crystal  symmetry  system  method  remark  result
(101) GaPtSi surface  P4/nmm  10.1 Å thick layer  LDA  doubtful  electronic density of states near the Fermi level (within about 0.2 eV) 0.467 states/eV per atom
(110) CuPt2Co surface  P4/mmm  7.6 Å thick layer  HLE17  -  electronic density of states near the Fermi level (within about 0.2 eV) 0.549 states/eV per atom; DOS spin polarization near EF -33.81 %; highest spin magnetic moment among all atomic sites 2.168 Bohr magnetons
(111) Pb3Yb surface  Pm-3m  8.3 Å thick layer  BLYP  doubtful  electronic density of states near the Fermi level (within about 0.2 eV) 0.683 states/eV per atom
rock-salt ScAs  -  -  r²SCAN  -  electronic density of states near the Fermi level (within about 0.2 eV) 0.108 states/eV per atom
VW2CN2  P-6m2  -  v2-sregTM  -  electronic density of states near the Fermi level (within about 0.2 eV) 0.354 states/eV per atom
(010) NbScP surface  Pnma  7.1 Å thick layer  HSE  -  electronic density of states near the Fermi level (within about 0.2 eV) 0.486 states/eV per atom
Mo2NbTa  Cmm2  -  r2SCAN+SOC  -  electronic density of states near the Fermi level (within about 0.2 eV) 0.681 states/eV per atom; average vF 5.841 10⁵ m/s
Ge2Te3  R-3m  sheet, 2 layers  r²SCAN  -  electronic density of states near the Fermi level (within about 0.2 eV) 0.553 states/eV per atom
(100) MoW3 surface  P4/nmm  6.3 Å thick layer  r²SCAN  -  electronic density of states near the Fermi level (within about 0.2 eV) 1.113 states/eV per atom
(100) NiIrBaAs2 surface  I-4m2  10.0 Å thick layer  r2SCAN+rVV10  -  electronic density of states near the Fermi level (within about 0.2 eV) 0.616 states/eV per atom
TaMo3  C2/m  -  GGA-PBEsol  doubtful: it relaxed to a cell whose proportions differ from the given one's by over 8%  electronic density of states near the Fermi level (within about 0.2 eV) 0.455 states/eV per atom
Ti2TaSiC4  P3m1  -  r²SCAN  -  electronic density of states near the Fermi level (within about 0.2 eV) 0.268 states/eV per atom
(11-20) Pt2YBaP2 surface  P-3m1  6.2 Å thick layer  HSE12s  -  electronic density of states near the Fermi level (within about 0.2 eV) 0.598 states/eV per atom
(010) Pt2Ti surface  Immm  11.3 Å thick layer  HSE  -  electronic density of states near the Fermi level (within about 0.2 eV) 0.559 states/eV per atom
(001) RuNbP surface  Pnma  3.6 Å thick layer  GGA-PBEsol  -  electronic density of states near the Fermi level (within about 0.2 eV) 1.059 states/eV per atom
Zr2VC  P63/mmc  (10-10) surface, 11.1 Å film  r²SCAN  doubtful  electronic density of states near the Fermi level (within about 0.2 eV) 0.566 states/eV per atom; DOS spin polarization near EF -4.35 %
(010) GaIn2Ba surface  Amm2  7.6 Å thick layer  r2SCAN+SOC  -  electronic density of states near the Fermi level (within about 0.2 eV) 0.591 states/eV per atom
Ir2AuZn3  P4/mmm  (110) surface, 6.5 Å film  r2SCAN+SOC  -  electronic density of states near the Fermi level (within about 0.2 eV) 0.623 states/eV per atom
ZnScY2  P4mm  -  GGA-PBEsol  -  electronic density of states near the Fermi level (within about 0.2 eV) 1.237 states/eV per atom; average vF 2.196 10⁵ m/s; G_VRH 30.06 GPa; Young's modulus (Voigt–Reuss–Hill average) 75.79 GPa; c11 89.19 GPa; c12 30.61 GPa
(110) In8CuAgNi2 surface  P422  13.9 Å thick layer  r2SCAN+rVV10  -  electronic density of states near the Fermi level (within about 0.2 eV) 0.444 states/eV per atom
(100) InPd2BaGe surface  P4/nmm  6.7 Å thick layer  r²SCAN  -  electronic density of states near the Fermi level (within about 0.2 eV) 0.536 states/eV per atom
ZnCu6  R-3  -  GGA-PBEsol  -  electronic density of states near the Fermi level (within about 0.2 eV) 0.276 states/eV per atom; G_VRH 57.04 GPa; Young's modulus (Voigt–Reuss–Hill average) 152.9 GPa; c11 259.9 GPa; c12 119.7 GPa; c13 99.76 GPa
(110) AlZnCuPd surface  P4mm  12.9 Å thick layer  GGA-PBEsol  doubtful  electronic density of states near the Fermi level (within about 0.2 eV) 0.313 states/eV per atom
AuCuSn2  R-3  (11-20) surface, 3.7 Å film  r²SCAN  -  electronic density of states near the Fermi level (within about 0.2 eV) 0.571 states/eV per atom
(100) CuPd6As surface  I4/mmm  10.1 Å thick layer  r²SCAN  -  electronic density of states near the Fermi level (within about 0.2 eV) 0.670 states/eV per atom
(10-10) Al3IrMg2 surface  P63/mmc  9.1 Å thick layer  GGA-PBEsol  -  electronic density of states near the Fermi level (within about 0.2 eV) 0.435 states/eV per atom
Pd2Nb  -  film with its surfaces parallel to the (110) planes, approximately 9 Å thick  r²SCAN  -  electronic density of states near the Fermi level (within about 0.2 eV) 0.707 states/eV per atom
(100) TaAsTe surface  Immm  3.6 Å thick layer  GGA-PBEsol  -  electronic density of states near the Fermi level (within about 0.2 eV) 0.797 states/eV per atom
AuV5  Cmmm  -  r²SCAN  -  electronic density of states near the Fermi level (within about 0.2 eV) 0.870 states/eV per atom
(100) Ni4Co3V surface  I4/mmm  3.4 Å thick layer  r²SCAN  doubtful  electronic density of states near the Fermi level (within about 0.2 eV) 0.932 states/eV per atom; DOS spin polarization near EF -52.84 %; highest spin magnetic moment among all atomic sites 2.124 Bohr magnetons
Nb2MoNi  P4/mmm  (110) surface, 9.1 Å film  GGA-PBEsol  doubtful  electronic density of states near the Fermi level (within about 0.2 eV) 0.923 states/eV per atom
BaCaAg2Zn2  P-3m1  (11-20) surface, 7.0 Å film  HSE  -  electronic density of states near the Fermi level (within about 0.2 eV) 0.528 states/eV per atom